Calculated properties

With r²SCAN+rVV10 on rescaled rev-vdW-DF2 geometries, we obtain for the Si/Ti-terminated (131) surface of C54-type TiSi₂ containing one Ir-on-Ti point defect 2.8 Å deep (axes chosen so that a < b < c) (remark: the same calculation in rev-vdW-DF2 missed its lab check on pure metals) a substitutional energy of Ir at the Ti site (μ_Ir and μ_Ti from the pure solids) of 0.79 eV and a segregation energy ΔE_seg referenced to a like site 4.6 Å beneath the surface (negative values favour this site) of 0.32 eV.